Formula & System & Theory & Remark & Result \\
\hline
a-Si$_3$N$_4$ surface bearing 4.3 NH$_2$ groups and 4.3 NH groups per nm² & reaction N-H* + Ru(EtCp)(NC4H4) → N-Ru(NC4H4)* + EtCpH (Ru(EtCp)(NC4H4) = (ethylcyclopentadienyl)(pyrrolyl)ruthenium), 1.16 nm² cell, gas at 10 Pa & transition-state theory on rev-vdW-DF2//r2SCAN+rVV10 & this method missed its lab check on sticking probabilities; its edge-sharing tetrahedra may be unusually reactive; one patch of a glass that a learned potential made; the slab has a lower form & log10 of the rate constant of the reaction from the adsorbed state in s⁻¹ (250 °C) -4.1 \\
a-SiO$_2$ (4.1 OH/nm²) & reaction [C6H5O]* + HfCl4 → Cl* + [C6H5O]HfCl3 at a full inhibitor layer of phenol (bound by phenol + OH* → C6H5O* + H2O; 4.1 per nm²), less one molecule per cell,, 1.45 nm² cell & HSE06-D3(BJ)//r2SCAN+rVV10 & not checked against measurements; one patch of a glass that a learned potential made; the slab has a lower form & reaction energy (from the separated reactants to the adsorbed products) -0.26 eV; reaction energy (from the separated reactants to the separated products) 0.68 eV \\
bare Cu(111) & reaction [C4H7O2]* + Ru(tmm)(CO)3 → [C4H7O2]Ru(tmm)(CO)2* + CO (Ru(tmm)(CO)3 = tricarbonyl(trimethylenemethane)ruthenium) at a full inhibitor layer of butanoic acid (bound by nPrCOOH → C4H7O2* + ½ H2; 6.1 per nm²), 1.48 nm² cell & r2SCAN+rVV10 & not checked against measurements; from a constrained structure, not a true saddle & transition-state energy (relative to the separated reactants) 4.17 eV; activation barrier (from the adsorbed state) 4.57 eV \\
a-HfO$_2$ (6.7 OH/nm²) & reaction O-[C3H9Si]* + Hf(OiPr)4 → O-Hf(OiPr)3* + [C3H9Si]OiPr (Hf(OiPr)4 = tetraisopropoxohafnium) at a full inhibitor layer of (dimethylamino)trimethylsilane (bound by SiMe3(NMe2) + H* → SiC3H9* + C2H7N; 2.5 per nm²), 1.19 nm² cell, gas at 10 Pa & transition-state theory on r2SCAN+rVV10 & not checked against measurements; crowded by its periodic images; one patch of a glass that a learned potential made; with estimated vibrations & log10 of the prefactor of the reaction from the adsorbed state in s⁻¹ (250 °C) 8.1; log10 of the rate constant of the reaction from the adsorbed state in s⁻¹ (250 °C) -2.8 \\
amorphous Ta$_2$O$_5$ with 4.7 OH/nm² after Ru(chd)(CO)$_3$ → Ru(chd)(CO)$_2$* + CO & reaction Ru(chd)(CO)2* + H2 → Ru(chd)(CO)2(H2) (which leaves the surface), 1.27 nm² cell & HSE06-D3(BJ)//r2SCAN+rVV10 & not checked against measurements; one patch of a glass that a learned potential made; the precursor's own reaction is doubtful; the saddle may be that of another motion; the slab has a lower form & activation barrier (from the adsorbed state) 0.59 eV; transition-state energy (relative to the separated reactants) 0.47 eV \\
clean (110) facet of W & reaction TaCl5 → TaCl4* + Cl* at a full inhibitor layer of aniline (bound by aniline → C6H6N* + ½ H2; 2.7 per nm²), 1.48 nm² cell, gas at 10 Pa & transition-state theory on rev-vdW-DF2//r2SCAN+rVV10 & not checked against measurements; an unconfirmed saddle; the product can fall back, so it assumes a further step that takes 1 s; with estimated vibrations & log10 of the net rate per site in s⁻¹, ignoring competing reactions (250 °C) -4.4; log10 of the net rate per site in s⁻¹, ignoring competing reactions (400 °C) -6.6; log10 of the net rate per site in s⁻¹, ignoring competing reactions (550 °C) -7.9 \\
a-Al$_2$O$_3$ surface covered with fluorine at 7.2 atoms/nm² & reaction [C6H6N]H* + Hf(NMe2)4 → [C6H6N]Hf(NMe2)3* + HNMe2 (Hf(NMe2)4 = tetrakis(dimethylamido)hafnium) at a full inhibitor layer of aniline (bound by aniline → aniline*; 0.9 per nm²), 1.11 nm² cell & r2SCAN+rVV10 & an unconfirmed saddle; one patch of a glass that a learned potential made; the slab has a lower form & reacting H-N distance at the transition state (shorter of two) 1.15 Å; reacting H-N distance at the transition state (longer of two) 1.53 Å; reacting Hf-N distance at the transition state (shorter of two) 2.18 Å; reacting Hf-N distance at the transition state (longer of two) 3.92 Å \\
Si(110):H with one Si–H bond per top-layer atom & reaction Si3H8 → SiH(SiH3)2* + H* (opening one of the surface's Si-Si bonds), 1.25 nm² cell, gas at 10 Pa & transition-state theory on optB88-vdW//r2SCAN+rVV10 & r2SCAN+rVV10 missed its lab check on sticking probabilities; the product can fall back, so it assumes a further step that takes 1 s; with estimated vibrations & log10 of the net rate per site in s⁻¹, ignoring competing reactions (150 °C) -24.8; log10 of the net rate per site in s⁻¹, ignoring competing reactions (250 °C) -20.2; log10 of the net rate per site in s⁻¹, ignoring competing reactions (350 °C) -18.3; log10 of the net rate per site in s⁻¹, ignoring competing reactions (450 °C) -17.6 \\